Compound, Space group, System, Theory, Remark, Result
Mg4Pt5Cu, #123, "neutral B interstitial defect, 40-atom supercell", DFT (PBEsol), -, average DOS within approximately ±0.4 eV of the Fermi level 0.233 states/eV per atom
CsH2N, -, "film, in (110) orientation,, roughly 10 angstroms thick, using the ordered phase's crystallographic axes", optB88-vdW, -, electron affinity 0.6 eV
Tl2HgGeTe4, I-42m, "(100) surface, 8.3 Å film", DFT (PBEsol), -, calculated minimum direct energy gap 0.873 eV
Pt2Cu3, #84, -, r2SCAN meta-GGA, -, average DOS within approximately ±0.4 eV of the Fermi level 0.596 states/eV per atom
(001)-oriented cotunnite-type manganous fluoride surface, #62, slab thickness = 6.9 Å, DFT (PBEsol), not the ground state, electron affinity 3.7 eV
Zr2TaVNb12, #44, -, r2SCAN meta-GGA, -, mass per unit volume 8.682 g/cm³; average distance from each atom to its closest neighbor 2.816 angstrom; a 6.691 angstrom; lattice parameter b 9.201 angstrom; unit-cell parameter c 9.501 angstrom; mean separation ⟨d⟩ between tantalum and its 14 closest neighbors 3.076 angstrom
SiSTe, #14, "ultrathin sheet, 2-layer", DFT-LDA, -, E_vac − E_VBM 5.8 eV
Na3LiPtO4, #8, -, r2SCAN meta-GGA, "doubtful: a missing or small moment may come from starting with too little spin, or none", average DOS within approximately ±0.4 eV of the Fermi level 0.729 states/eV per atom